Crystal & Case & Theory & Remark & Result \\
\hline
O vacancy with added NH near the interface of amorphous Al2O3 on ZnO(11-20) & 0.5 Å into the amorphous Al2O3 from interface 1 & HISS & one site in one model; a lower structure may be missing; its depth differs with its charge; not checked against measurements & passivation reaction energy (exothermic negative), exchanging atoms with N$_2$ and H$_2$ gas molecules, Fermi level at mid-gap of ZnO 1.80 eV; passivation reaction energy (negative if exothermic) from NH3, releasing H2 (Fermi level at mid-gap of ZnO) 3.03 eV \\
O-vacancy defect with NH added, near the a-SiO$_2$/a-InGaZnO$_4$ heterointerface & 2.2 Å into the amorphous InGaZnO4 from interface 1 & r²SCAN & one site in one model; a lower structure may be missing; not checked against measurements & passivation reaction energy (exothermic negative), chemical potentials from N$_2$ and H$_2$ molecules, Fermi level at midgap of amorphous InGaZnO$_4$ 0.28 eV; passivation reaction energy (negative if exothermic) from NH$_3$, releasing H$_2$, Fermi level at mid-gap of amorphous InGaZnO$_4$ 1.27 eV \\
O vacancy with added NH near the interface of amorphous HfO$_2$ on single-layer WSe$_2$ & 2.0 Å into the amorphous HfO2 from interface 1 & HSE06+D3(BJ) & one site in one model; the defect moves or rebonds away from this site; includes a wider rearrangement of the stack; a lower structure may be missing; not checked against measurements & passivation reaction energy (negative if exothermic) exchanging atoms with N2 molecules and H2 molecules (Fermi level at mid-gap of monolayer WSe2) -2.11 eV; passivation reaction energy (negative if exothermic) from NH3, releasing H2 (Fermi level at mid-gap of monolayer WSe2) -0.99 eV \\
an As vacancy with added NH near the interface of Al2O3 on cation-terminated In0.5Ga0.5As(001) & 2.0 Å into the In0.5Ga0.5As from interface 1, the upper cation-terminated (001) face of In0.5Ga0.5As against Al2O3 & HSE06 & one site in one model; includes a wider rearrangement of the stack; not checked against measurements & passivation reaction energy (exothermic negative), exchanging atoms with N$_2$ and H$_2$ gas molecules, Fermi level at mid-gap of In$_{0.5}$Ga$_{0.5}$As -1.23 eV; passivation reaction energy (negative if exothermic) from NH3, releasing H2 (Fermi level at mid-gap of In0.5Ga0.5As) -0.12 eV \\
O-vacancy defect with NH added, near the a-Al$_2$O$_3$/a-InGaZnO$_4$ heterointerface & 0.2 Å into the amorphous InGaZnO4 from interface 1 & HISS & one site in one model; a lower structure may be missing; the passivant doesn't stay bonded at the defect; includes a wider rearrangement of the stack; an unsure charge correction; not checked against measurements & passivation reaction energy (exothermic negative), chemical potentials from N$_2$ and H$_2$ molecules, Fermi level at midgap of amorphous InGaZnO$_4$ -0.44 eV; passivation reaction energy (negative if exothermic) from NH$_3$, releasing H$_2$, Fermi level at mid-gap of amorphous InGaZnO$_4$ 0.78 eV \\
O vacancy with added NH near the interface of SiO2 on the polar faces of 4H-SiC & 0.9 Å into the amorphous SiO2 from interface 1, the Si face, (0001), of 4H-SiC against SiO2 & r²SCAN & one site in one model; not checked against measurements & passivation reaction energy (negative if exothermic) exchanging atoms with N2 molecules and H2 molecules (Fermi level at mid-gap of 4H-SiC) -2.70 eV; passivation reaction energy (negative if exothermic) from NH3, releasing H2 (Fermi level at mid-gap of 4H-SiC) -1.71 eV \\
O vacancy with added NH near the interface of orthorhombic HfO$_2$(100) on amorphous SiO$_2$ & 0.3 Å into the orthorhombic HfO2 from interface 1 & HISS & one site in one model; not checked against measurements & passivation reaction energy (negative if exothermic) exchanging atoms with N2 molecules and H2 molecules (Fermi level at mid-gap of orthorhombic HfO2) -1.19 eV; passivation reaction energy (negative if exothermic) from NH3, releasing H2 (Fermi level at mid-gap of orthorhombic HfO2) 0.04 eV \\